Calculated properties

Task: estimate the BEEF-vdW result for Nb$_{8}$Ni(1 0 0) surface [#139] (4.8 Å thick layer) (remark: doubtful: it includes the strain energy of another functional's geometry).
Answer: E$_{surf}$ 2.61 J m⁻²

Q: What does r2SCAN meta-GGA give for ScRhAs(0 0 1) surface [#62] (11.2 Å thick layer)?
A: The vacuum work function is 3.45 eV.

Task: estimate the DFT-LDA result for ZrTiTe4 [P2/m].
Answer: D(E) averaged from about 0.4 eV below to about 0.4 eV above E$_{F}$ 0.512 states/eV per atom

Q: What does r²SCAN+rVV10 give for a neutral Se-on-S antisite (site 1 of 2) in MnGa$_{2}$S$_{2}$Se$_{2}$ [#1] (pure-element reservoirs, 35-atom supercell) (remark: doubtful: it includes the strain energy of another functional's geometry)?
A: The formation energy E$_{f}$ is 0.32 eV.